First-principles data

1. CuZnV$_2$O$_7$ [C2]: r2SCAN elastic constant C$_{46}$ -6.4 GPa
2. MnAlB [C2/m]: r2SCAN elastic constant C$_{46}$ -12.2 GPa
3. Ca$_2$CoSi$_2$ [C2/m]: r2SCAN elastic constant C$_{44}$ 54.7 GPa, elastic constant C$_{55}$ 46.0 GPa, elastic constant C$_{66}$ 49.8 GPa, elastic constant C$_{15}$ -14.5 GPa, elastic constant C$_{25}$ 9.7 GPa, elastic constant C$_{35}$ -6.4 GPa
4. Co$_2$Ru$_2$Ir$_5$ [P$\bar{1}$]: r2SCAN elastic constant C$_{24}$ 1.7 GPa, elastic constant C$_{25}$ 45.3 GPa, elastic constant C$_{26}$ 1.3 GPa, elastic constant C$_{34}$ 7.2 GPa, elastic constant C$_{35}$ -14.4 GPa, elastic constant C$_{36}$ -3.3 GPa
5. Hf$_2$FeGe [P2$_1$/m]: r2SCAN elastic constant C$_{11}$ 251 GPa, elastic constant C$_{12}$ 83.7 GPa, elastic constant C$_{13}$ 80.2 GPa, elastic constant C$_{22}$ 206 GPa, elastic constant C$_{23}$ 142 GPa, elastic constant C$_{33}$ 179 GPa
6. Sc4Co2Sn5 [P2/m]: r2SCAN elastic constant C$_{44}$ 46.7 GPa, elastic constant C$_{55}$ 45.8 GPa, elastic constant C$_{66}$ 50.9 GPa, elastic constant C$_{15}$ -9.9 GPa, elastic constant C$_{25}$ -1.7 GPa, elastic constant C$_{35}$ -4.0 GPa
7. C$_7$H$_5$CdN$_3$S$_2$ [P2$_1$/c]: r²SCAN+rVV10 elastic constant C$_{44}$ 4.9 GPa, elastic constant C$_{55}$ 5.5 GPa, elastic constant C$_{66}$ 9.0 GPa, elastic constant C$_{15}$ -0.6 GPa, elastic constant C$_{25}$ -1.3 GPa, elastic constant C$_{35}$ 0.4 GPa
8. Er$_4$(Te$_4$O$_{10}$)(SO$_4$)$_4$ [P$\bar{1}$]: r2SCAN elastic constant C$_{11}$ 66.7 GPa, elastic constant C$_{12}$ 36.0 GPa, elastic constant C$_{13}$ -10.3 GPa, elastic constant C$_{22}$ 72.6 GPa, elastic constant C$_{23}$ 1.9 GPa, elastic constant C$_{33}$ 86.2 GPa